Computed values

Within DFT-PBEsol, SnNiCe (No. 194) is found to have a formation energy of -0.53 eV per atom.